DFT results

At the PBEsol level, the band of the O-H stretch of hydrogen-bonded OH bonded to Si (one mode per cell) at the reacting site before the step O-Hf(C5H5)2Cl* + H2O → O-Hf(C5H5)2(OH)* + HCl (earlier: HfCp2Cl2 binds at O-H and loses Cl as HCl) on (101)-oriented alpha-cristobalite SiO2 with 4.9 Q3 Si-OH surface sites per nm² (simulation cell of 1.6 nm²) shows an average bond length for the stretching mode of 0.989 Å.
At the r2SCAN+rVV10 level, the band of the C-H stretch of CH3 bonded to N (the higher in wavenumber of 2 such; one mode per cell) at the reacting site after the step SiMe3(NMe2) → SiMe3* + NMe2* on bare (0001) facet of β-phase Si3N4 (simulation cell of 1.5 nm²) (remark: the product may have lower forms) shows an average bond length for the stretching mode of 1.094 Å and a Cartesian harmonic force constant k coupling the two atoms along their bond of 29.2 eV/Å².
According to rev-vdW-DF2, the band of the Ge-Si stretch of SiH3 bonded to Ge (one mode per cell) at the reacting site after the step SiH3Cl(g) → SiH3* + Cl* (at the two atoms of one dimer (bare Ge and bare Ge)) on H/Si(001)-(2×1) (fully covered apart from the reacting sites) (simulation cell of 2.4 nm²) (remark: the product may have lower forms) has an average bond length for the stretching mode of 2.395 Å.
According to rev-vdW-DF2, the band of the Ti-Cl stretch of Cl bonded to Mo and Ti (one mode per cell) at the reacting site after the step TiCl3* → TiCl2* + Cl* (earlier: TiCl4 dissociates at its bond to Cl) on clean Mo(110) (simulation cell of 1.1 nm²) (remark: the product may have lower forms) has an average bond length for the stretching mode of 2.325 Å.
At the r2SCAN+rVV10 level, the band of the symmetric Ga-C stretch of CH2 bonded to C and Ga (2 modes per cell) at the reacting site after the step O-H* + GaEt3 → O-GaEt2* + C2H6 on hydroxylated m-HfO2(-111) (2.3 terminal OH and 2.3 μ-OH per nm²) (simulation cell of 1.3 nm²) (remark: the product may have lower forms) shows an average bond length for the stretching mode of 1.985 Å and a Cartesian harmonic force constant k coupling the two atoms along their bond of 10.8 eV/Å².
According to PBEsol, the band of the Si-H stretch of SiH3 bonded to O (the 3rd highest in wavenumber of 3 such; one mode per cell) at the reacting site after the step O-H* + SiH3(NiPr2) → O-SiH3* + HNiPr2 on a-InGaZnO4 (6.9 OH/nm²) (simulation cell of 1.2 nm²) (remark: one small patch, and a learned potential made the glass; the product may have lower forms) has an average bond length for the stretching mode of 1.517 Å.